Computed values

Na3TeF [Pm-3m], I substituting for Te, 1 in 8 by PBEsol+D3(BJ) (remark: doubtful) => substitution energy E_sub 0.6 eV
MgSc2SnO6 [P-3m1], (10-10) surface, 11.6 Å film by LDA => ionization potential (IP) 5.5 eV
CsRbPtC2 [P3m1], (11-20) surface, 11.0 Å film by PBEsol => electron affinity χ 1.1 eV
ScCr2Ga4 [I4/mmm], (101) surface, 7.8 Å film by r2SCAN+rVV10 (remark: doubtful) => electron work function 4.8 eV
Ta₂Ni₅(010) surface [Ibam, #72], 10.9 Å thin film by LDA => N(E) within ~0.2 eV of EF 0.910 states/eV per atom
Hf₄ZrCu [P4/mmm, #123], point defect Sc_Zr, 1 out of 4 by AM05 (remark: doubtful: it includes the strain energy of another functional's geometry) => substitution energy E_sub 0.0 eV
BaSr2Mg [C2/m] by PBEsol => cell parameter a 8.377 Å, unit-cell parameter b 8.386 Å, unit-cell parameter c 11.21 Å
GeSi₂ [P2/m, #10], point defect P_Si (next to 2 Ge and 2 Si), 1 out of 16 by GFN1-xTB (tight binding) => calculated energy separation between the highest filled and lowest empty states 0.000 eV
In₄N₃P [Pm, #6], point defect S_N (site 2 of 3), 1 out of 12 by LDA (remark: doubtful: it includes the strain energy of another functional's geometry) => substitution energy E_sub -0.3 eV
Zr₂TiVN₄ [R3m, #160] by r2SCAN => mean atomic volume 11 Å3/atom
MgLa₂Y [I4̄m2, #119] by SevenNet-l3i5 (machine-learned potential) (remark: without LO-TO splitting) => maximum zone-center phonon frequency (no LO-TO splitting) 109 cm⁻¹
Ba₃Sc₂BiO₉ [P3̄m1, #164], point defect Cᵢ×, 30-site supercell, all Δμ = 0 relative to the elemental phases by optB88-vdW (remark: doubtful: it includes the strain energy of another functional's geometry) => E_f -1.0 eV